compound & symmetry & functional & calculated band gap [eV] \\
\hline
CsNpBr6 & R-3m & HSE06 & 1.49 \\
Ba2PaO4 & Pbam & HSE06 & 0.34 \\